Simulation summary

formula; symmetry; case; method; remark; result; experiment
tetragonal ordered Cs₁.₅Rb₀.₅O; P-4m2; -; DFT (PBEsol); -; hole mass (harmonic mean over directions) 2.164 m_e; -
double perovskite NaLa₂TaO₆; -; -; r2SCAN meta-GGA; doubtful; hole mass (harmonic mean over directions) 3.182 m_e; -
rhombohedral Ga2 O6 Sr3; R-3c; -; DFT (PBEsol); doubtful; hole mass (harmonic mean over directions) 3.468 m_e; -
rhombohedral cadmium telluride (CdTe); R-3m; -; rev-vdW-DF2; -; "hole mass (harmonic mean over directions) 0.414 m_e; shear modulus (Hill average) 11.98 GPa; Young's modulus (Hill average) 30.40 GPa; elastic constant C11 54.20 GPa; elastic constant C12 21.81 GPa"; "CdTe (F-43m): shear modulus 14.2 GPa, Young's modulus 36.5 GPa; CdTe (zincblende, F-43m): hole mass 0.66 m_e (77 K)"
rhombohedral Ag1 La1 Se1 Te1; R-3m; -; BLYP; -; hole mass (harmonic mean over directions) 0.692 m_e; -
orthorhombic zinc metasilicate (ZnSiO₃); Pnma; lattice parameters set to ZnGeO₃ values; r2SCAN meta-GGA; -; "hole mass (harmonic mean over directions) 1.946 m_e; median energy of the optical transitions 11.13 eV"; -
YAlO2S; P4mm; -; TASK; doubtful; hole mass (harmonic mean over directions) 0.892 m_e; -
C28H12F4N4O2S2; P-1; at 2 GPa; PBEsol+D3; doubtful: the gap is so narrow that the bands may be inverted; hole mass (harmonic mean over directions) 1.299 m_e; -
Ca2Al2Te5; P-3m1; -; optB88-vdW; -; hole mass (harmonic mean over directions) 0.456 m_e; -
monoclinic C2 O6 S2 Sb2; C2/c; P = 6 GPa; DFT-LDA; doubtful; hole mass (harmonic mean over directions) 0.862 m_e; -
trigonal Cd1 Li2 S1 Te1; P3m1; (0001)-plane biaxial strain: +4.5%; HSE06 hybrid DFT; doubtful: two programs disagree under PBEsol; hole mass (harmonic mean over directions) 0.598 m_e; -
monoclinic C6 Cl4 S4; P2₁/c; -; r²SCAN+rVV10; -; hole mass (harmonic mean over directions) 2.814 m_e; -
tetragonal ordered Si₀.₅Sn₀.₅; I-4; (001)-plane biaxial strain: -0.8%; r2SCAN meta-GGA; -; "hole mass (harmonic mean over directions) 0.127 m_e; energy relative to the unstrained cell 1.256 meV/atom; mean in-plane stress, positive in tension -0.938 GPa"; -
tetragonal Br1 Cs2 N3; P4/mbm; -; rSCAN; doubtful; hole mass (harmonic mean over directions) 3.274 m_e; -
cubic Ge1 Li1 Rh1 Ti1; F-43m; -; DFT-LDA; -; "hole mass (harmonic mean over directions) 1.046 m_e; shear modulus (Hill average) 80.38 GPa; Young's modulus (Hill average) 208.0 GPa; elastic constant C11 226.1 GPa; elastic constant C12 138.9 GPa"; -
MgSnO3; Cmcm; -; r2SCAN meta-GGA; doubtful; hole mass (harmonic mean over directions) 2.138 m_e; -